## single Ti atom adsorbed at the B step edge (triangular microfacet) of Ru(0001)
transition-state theory on PBEsol results
remark: the same calculation in r2SCAN+rVV10 missed its lab check on barriers
hop frequency per pathway on the terrace at 25 °C: 1.3e+06 s⁻¹
hop frequency per pathway on the terrace at 100 °C: 2.7e+07 s⁻¹
hop frequency per pathway on the terrace at 250 °C: 8e+08 s⁻¹
hop frequency per pathway on the terrace at 400 °C: 5.3e+09 s⁻¹

## a single Ir adatom at an A step (with a square microfacet) of Hf(0001)
transition-state theory on RPBE with PBEsol's prefactor results
remark: the same calculation in r2SCAN+rVV10 missed its lab check on barriers; the slab's magnetism may be an artefact
hop frequency per pathway on the terrace at 25 °C: 170000 s⁻¹
hop frequency per pathway on the terrace at 100 °C: 4.8e+06 s⁻¹
hop frequency per pathway on the terrace at 250 °C: 2.2e+08 s⁻¹
hop frequency per pathway on the terrace at 400 °C: 1.8e+09 s⁻¹

## stepped Cu(100) with a single Cu adatom and a close-packed step having Ru at every second edge position
transition-state theory on r2SCAN+rVV10 with PBEsol's prefactor results
remark: this method missed its lab check on barriers; the added element's arrangement is assumed
hop frequency per pathway on the terrace at 25 °C: 78 s⁻¹
hop frequency per pathway on the terrace at 100 °C: 11000 s⁻¹
hop frequency per pathway on the terrace at 250 °C: 3e+06 s⁻¹
hop frequency per pathway on the terrace at 400 °C: 6.9e+07 s⁻¹

## lone Fe adatom at a square-microfaceted A step on Ir(111)
transition-state theory on PBEsol with r2SCAN+rVV10's prefactor results
remark: the same calculation in r2SCAN+rVV10 missed its lab check on barriers
hop frequency per pathway on the terrace at 25 °C: 4.7e+07 s⁻¹
hop frequency per pathway on the terrace at 100 °C: 4.3e+08 s⁻¹
hop frequency per pathway on the terrace at 250 °C: 5.5e+09 s⁻¹
hop frequency per pathway on the terrace at 400 °C: 2.2e+10 s⁻¹

## single Cu atom adsorbed at the B step edge (triangular microfacet) of Ti(0001)
transition-state theory on RPBE with PBEsol's prefactor results
remark: the same calculation in r2SCAN+rVV10 missed its lab check on barriers; only a scale, as the barrier is under 3 kT
hop frequency per pathway on the terrace at 25 °C: 3.5e+11 s⁻¹
hop frequency per pathway on the terrace at 100 °C: 4.8e+11 s⁻¹
hop frequency per pathway on the terrace at 250 °C: 6.9e+11 s⁻¹
hop frequency per pathway on the terrace at 400 °C: 8.5e+11 s⁻¹

## single Ru adatom at a close-packed step on the V(110) surface
transition-state theory on RPBE with PBEsol's prefactor results
remark: the same calculation in r2SCAN+rVV10 missed its lab check on barriers
hop frequency per pathway on the terrace at 25 °C: 5.1e+06 s⁻¹
hop frequency per pathway on the terrace at 100 °C: 6.6e+07 s⁻¹
hop frequency per pathway on the terrace at 250 °C: 1.2e+09 s⁻¹
hop frequency per pathway on the terrace at 400 °C: 6.1e+09 s⁻¹

## single Sn adatom at a close-packed step on the Ni(100) surface
transition-state theory on RPBE results
remark: the same calculation in r2SCAN+rVV10 missed its lab check on barriers
hop frequency per pathway on the terrace at 25 °C: 49000 s⁻¹
hop frequency per pathway on the terrace at 100 °C: 1.7e+06 s⁻¹
hop frequency per pathway on the terrace at 250 °C: 9.2e+07 s⁻¹
hop frequency per pathway on the terrace at 400 °C: 8.6e+08 s⁻¹

## lone Sb adatom at a square-microfaceted A step on Zn(0001)
transition-state theory on RPBE with r2SCAN+rVV10's prefactor results
remark: the same calculation in r2SCAN+rVV10 missed its lab check on barriers; only a scale, as the barrier is under 3 kT
hop frequency per pathway on the terrace at 250 °C: 1.1e+11 s⁻¹
hop frequency per pathway on the terrace at 400 °C: 2.1e+11 s⁻¹

## lone Bi adatom at a square-microfaceted A step on Al(111)
transition-state theory on PBEsol with r2SCAN+rVV10's prefactor results
remark: the same calculation in r2SCAN+rVV10 missed its lab check on barriers; only a scale, as the barrier is under 3 kT
hop frequency per pathway on the terrace at 400 °C: 9e+10 s⁻¹

## lone Au adatom at a square-microfaceted A step on Zr(0001)
transition-state theory on r2SCAN+rVV10 with PBEsol's prefactor results
remark: this method missed its lab check on barriers; the slab's magnetism may be an artefact; only a scale, as the barrier is under 3 kT
hop frequency per pathway on the terrace at 400 °C: 7.7e+10 s⁻¹

## single Pd atom adsorbed at the B step edge (triangular microfacet) of Rh(111)
transition-state theory on PBEsol results
remark: the same calculation in r2SCAN+rVV10 missed its lab check on barriers; only a scale, as the barrier is under 3 kT
hop frequency per pathway on the terrace at 400 °C: 1.3e+11 s⁻¹

## lone Co adatom at a square-microfaceted A step on Pt(111)
transition-state theory on RPBE with PBEsol's prefactor results
remark: the same calculation in r2SCAN+rVV10 missed its lab check on barriers
hop frequency per pathway on the terrace at 25 °C: 2.4e+09 s⁻¹
hop frequency per pathway on the terrace at 100 °C: 1e+10 s⁻¹
hop frequency per pathway on the terrace at 250 °C: 5.2e+10 s⁻¹
hop frequency per pathway on the terrace at 400 °C: 1.3e+11 s⁻¹

## lone Ir adatom at a square-microfaceted A step on Re(0001)
transition-state theory on r2SCAN+rVV10 results
remark: this method missed its lab check on barriers
hop frequency per pathway on the terrace at 25 °C: 26 s⁻¹
hop frequency per pathway on the terrace at 100 °C: 4200 s⁻¹
hop frequency per pathway on the terrace at 250 °C: 1.4e+06 s⁻¹
hop frequency per pathway on the terrace at 400 °C: 3.5e+07 s⁻¹

## a single Al adatom at a B step (with a triangular microfacet) of Au(111)
transition-state theory on r2SCAN+rVV10 results
remark: this method missed its lab check on barriers; the adatom is metastable, as it's lower once it enters or rearranges the surface
hop frequency per pathway on the terrace at 25 °C: 7.6e+10 s⁻¹
hop frequency per pathway on the terrace at 100 °C: 1.7e+11 s⁻¹

## single Bi adatom at a close-packed step on the W(110) surface
transition-state theory on r2SCAN+rVV10 results
remark: this method missed its lab check on barriers; the slab's magnetism may be an artefact
hop frequency per pathway on the terrace at 25 °C: 80 s⁻¹
hop frequency per pathway on the terrace at 100 °C: 9300 s⁻¹
hop frequency per pathway on the terrace at 250 °C: 2.1e+06 s⁻¹
hop frequency per pathway on the terrace at 400 °C: 4.2e+07 s⁻¹

## single Zn adatom at a close-packed step on the Nb(110) surface
transition-state theory on r2SCAN+rVV10 with PBEsol's prefactor results
remark: this method missed its lab check on barriers; the program warned about an electronic state; the slab's magnetism may be an artefact; only a scale, as the barrier is under 3 kT
hop frequency per pathway on the terrace at 400 °C: 1.2e+11 s⁻¹

## a single Mg adatom at a close-packed step of Ta(110)
transition-state theory on PBEsol results
remark: the same calculation in r2SCAN+rVV10 missed its lab check on barriers; only a scale, as the barrier is under 3 kT
hop frequency per pathway on the terrace at 250 °C: 1.1e+11 s⁻¹
hop frequency per pathway on the terrace at 400 °C: 2e+11 s⁻¹